First-principles data

compound, symmetry, case, functional, remark, result, expt.
A15 Mo₃Pt, -, at 20 GPa, PBEsol+DMFT, -, calculated band gap 0.00 eV, "Mo3Pt (A15, Pm-3n) at ambient pressure: band gap = 0 eV (a metal, no gap)"
Ga₄Al₄Te₃SeS₄, "P3m1, #156", -1.5% uniaxial strain along [11-20], rev-vdW-DF2, doubtful, average electron effective mass 0.48 m₀, -
Ti₂WSe₆, "C2/m, #12", -, rev-vdW-DF2, -, ΔE_f -0.85 eV atom⁻¹, -
Li4Zn3, I4/mmm, -, PBEsol, -, V/N 15.1 A^3/atom, -
KAgMnCl6, P312, -, PBEsol, doubtful, m_h* (harmonic average over directions) 3.214 m₀, -
TiTa₇, "P4/mmm, #123", -1% uniaxial strain along [001], MACE-MPA-0 (machine-learned potential), -, V/N 18.1 A^3/atom, -
HfSi₂O₆, "C222, #21", at 10 GPa, r²SCAN, -, average electron effective mass 0.59 m₀, -
NbCo3Ge2, P63/mmc, -, r²SCAN, -, reflectivity R(λ = 589 nm) 56.04 %; optical constant n at 589 nm 4.564; optical constant k at λ = 589 nm 3.251; optical constant n at 193 nm 2.256; optical constant k at λ = 193 nm 2.196, -